substitutional Hf on the Ru site in amorphous Ru72B28, averaged over sites; r2SCAN meta-GGA (remark: not checked against measurements; a learned potential made the glass; some hops differ from the host atom's; only 1 site gave a value; sites were chosen for an easy hop of the host's atom); energy gained on bringing a Ru vacancy from far away to a neighbouring site 0.31 eV
P on Ru's site in amorphous Ru50Zr50, mean over sites; r2SCAN meta-GGA (remark: not checked against measurements; a learned potential made the glass; sites were chosen for an easy hop of the host's atom); energy gained on bringing a Ru vacancy from far away to a neighbouring site 0.25 eV; energy barrier for hopping into an adjacent Ru vacancy 0.90 eV
In on Ru's site in amorphous Ru37Ta37N26, mean over sites; RPBE on r²SCAN geometries (remark: not checked against measurements; a learned potential made the glass; only 1 site gave a value; sites were chosen for an easy hop of the host's atom); energy gained on bringing a Ru vacancy from far away to a neighbouring site -0.30 eV
substitutional Pd on the Ru site in amorphous Ru46W28N26, averaged over sites; r2SCAN meta-GGA (remark: not checked against measurements; a learned potential made the glass; only 1 site gave a value; sites were chosen for an easy hop of the host's atom); energy gained on bringing a Ru vacancy from far away to a neighbouring site 0.37 eV
substitutional Zr on the Ru site in amorphous Ru70Ta30, averaged over sites; PBEsol on r²SCAN geometries (remark: not checked against measurements; a learned potential made the glass; some hops differ from the host atom's; only 2 sites gave a value; sites were chosen for an easy hop of the host's atom); energy gained on bringing a Ru vacancy from far away to a neighbouring site 0.96 eV
substitutional Ga on the Ru site in amorphous Ru50Zr50, averaged over sites; r2SCAN meta-GGA (remark: not checked against measurements; a learned potential made the glass; some hops differ from the host atom's; sites were chosen for an easy hop of the host's atom); energy gained on bringing a Ru vacancy from far away to a neighbouring site -0.11 eV
substitutional Zn on the Ru site in amorphous Ru37Ta37N26, averaged over sites; r2SCAN meta-GGA (remark: not checked against measurements; a learned potential made the glass; only 1 site gave a value; sites were chosen for an easy hop of the host's atom); energy gained on bringing a Ru vacancy from far away to a neighbouring site -0.08 eV